DFT results

| Crystal | Case | Method | Remark | Result |
|---|---|---|---|---|
| the reaction HBr* + O* → OH* + Br* on Mo/Si-terminated tetragonal MoSi2(110) | - | rev-vdW-DF2 | - | Br-H distance in the transition state (breaking bond) 1.51 Å; H-O distance in the transition state (forming bond) 1.79 Å; magnitude of the transition state's imaginary frequency (rigid slab) 188 cm-1; net Bader charge on the adsorbate in the transition state -1.39 e; zero-point correction to the forward barrier -0.01 eV |
| the reaction Ni(Me-amd)2* → Ni(CH3NC(CH3)NCH2)(Me-amd)* + H* on Ni/Si-terminated NiSi(111) precovered with 3.9 I per nm² | 1.54 nm² cell, Me-amd: N,N'-dimethylacetamidinate | RPBE//rev-vdW-DF2 | the barrier may be far too high, as the path may not begin at the reactant's lowest pose; the layer rearranges into a higher form than its reference, and a lower one may exist | energy of the transition state relative to the gas-phase reactant 1.07 eV; energy of the transition state less that on the clean surface, both relative to the gas 2.02 eV |
| Y-substituted wurtzite Al0.67Sc0.33N (16.7% cation-site substitution) | (0001) film at -1% biaxial strain, one quasi-random Al24Sc16Y8N48 cell, uniform polarization reversal through the layered hexagonal structure | r2SCAN+rVV10 | this method missed its lab check; real films switch at far lower fields | intrinsic coercive field from the path's steepest slope (forward) 20.8 MV/cm; intrinsic coercive field from the path's steepest slope (backward) 21.2 MV/cm |
| amorphous In-Zn-O with In:Zn = 1:2 | O atom (neighbours Zn at 2.02 Å (which has 4 O), In at 2.12 Å (5 O), Zn at 2.16 Å (5 O), In at 2.19 Å (4 O); 2.85 Å from the defect) at an O vacancy (charge 0; the missing O was bonded to 2 In and 1 Zn; nearest metals Zn at 1.6 Å, In at 1.7 Å, In at 1.8 Å, In at 3.3 Å and Zn at 3.6 Å) | HSE06 on r2SCAN geometries | such values missed their lab check; a learned potential made the glass | quadrupole coupling C_Q of ¹⁷O 3.32 MHz; field-gradient asymmetry η 0.05 |
| outward diffusion of H at the Si-terminated ZrSi2(021) surface | axes c < a < b, the most weakly bound atom of an adsorbed layer of 9.8 H atoms/nm² (6 per cell), with the others left on the surface, from its most stable site up to 2.58 Å deep to that on the surface, no tunneling | BEEF-vdW + harmonic transition-state theory on rescaled rev-vdW-DF2 geometries and vibrations | not checked against measurements | log10 of the rate constant in s⁻¹ (200 °C) 11.0; log10 of the rate constant in s⁻¹ (300 °C) 11.4; log10 of the rate constant in s⁻¹ (400 °C) 11.7 |
| m-ZrO2 | substitutional As on the Zr site, net spin 1 μB at charge -2 and 0 μB at charge -3 | r2SCAN | one charge is never the lowest (negative U); the same atoms are lower as another defect; such values missed their lab check | relaxation energy (charge -2, from the geometry of charge -3) 1.05 eV; Huang Rhys factor (charge -2, from the geometry of charge -3) 34; effective phonon energy (charge -2, along the -2/-3 configuration coordinate) 25 meV; effective phonon energy (charge -3, along the -2/-3 configuration coordinate) 29 meV |
| (101)-oriented alpha-cristobalite SiO2 with 4.9 Q3 Si-OH surface sites per nm² | band of the O-H stretch of OH bonded to Si (one mode per cell) at the reacting site before the step O-SiMe3* + SiH2(NEt2)2 → O-SiH2(NEt2)* + SiMe3(NEt2) (earlier: SiMe3(NMe2) binds at O-H and loses NMe2 as HNMe2), 1.6 nm² cell | r2SCAN+rVV10 | such values missed their lab check in r2SCAN+rVV10 | harmonic wavenumber 3783 cm-1; anharmonic wavenumber (Morse estimate) 3595 cm-1; harmonic wavenumber with D in place of H 2755 cm-1 |
| monoclinic HfO2 | substitutional Ti on the Hf site paired with substitutional In on the Hf site, in its lowest form at each charge | HSE06 | the pair may not be bound; the supercell may bias an open shell's anisotropy; not checked against measurements | change in formation energy at a hydrostatic volume change of -1.5% (charge -2, Fermi level at the valence band top) 70 meV; change in formation energy at a hydrostatic volume change of +1.5% (charge -2, Fermi level at the valence band top) -42 meV; change in formation energy at -2% biaxial strain in the (001) plane (charge -2, Fermi level at the valence band top) 165 meV; change in formation energy at +2% biaxial strain in the (001) plane (charge -2, Fermi level at the valence band top) -127 meV; change in formation energy at -1% strain under uniaxial stress along [100] (charge -2, Fermi level at the valence band top) 84 meV; change in formation energy at +1% strain under uniaxial stress along [100] (charge -2, Fermi level at the valence band top) -83 meV |